Simulation summary

GGA-PBE run on TiTaO4 in I41md, tetragonal, (110) surface, 9.5 Å slab finished: net magnetization = 0.17 μB/atom
GGA-PBE run on RhCo in P-6m2, hexagonal, (11-20) surface, 5.3 Å slab finished: net magnetization = 1.51 μB/atom